First-principles data

Q: What does vdW-DF-cx give for the I<sub>Se</sub> defect (site 3 of 7) in Nb<sub>2</sub>W<sub>2</sub>Se<sub>7</sub>Te (P1, #1) (1/14 substitution)?
A: The DOS within ~0.4 eV of E<sub>F</sub> is 0.432 states/eV per atom.

Task: estimate the PBEsol result for the neutral Rh<sub>Ru</sub> defect (site 2 of 4) in TaRu<sub>2</sub>RhAl<sub>2</sub> (P4mm, #99) (48-site supercell).
Answer: DOS within ~0.4 eV of E<sub>F</sub> 0.581 states/eV per atom

Q: What does PBEsol give for the Te<sub>Se</sub> defect in Y<sub>2</sub>PdSe (R-3m, #166) (1/7 substitution)?
A: The DOS within ~0.4 eV of E<sub>F</sub> is 0.637 states/eV per atom.

Q: What does vdW-DF3-opt1 give for monoclinic Pt<sub>3</sub>Si?
A: The DOS within ~0.4 eV of E<sub>F</sub> is 0.327 states/eV per atom.

Task: estimate the AM05 result for Ta5NbRu6 (C2/m).
Answer: DOS within ~0.4 eV of E<sub>F</sub> 0.684 states/eV per atom

Q: What does N12 give for a neutral Ga-on-Sn antisite (site 2 of 2) in Pd9GaSn2 (I4mm) (24-atom cell)?
A: The DOS within ~0.4 eV of E<sub>F</sub> is 0.358 states/eV per atom.

Task: estimate the r²SCAN+SOC result for rock-salt InP (Fm-3m).
Answer: DOS within ~0.4 eV of E<sub>F</sub> 0.453 states/eV per atom

Task: estimate the LDA result for K<sub>2</sub>NbCl<sub>6</sub> (P-3m1, #164).
Answer: DOS within ~0.4 eV of E<sub>F</sub> 0.719 states/eV per atom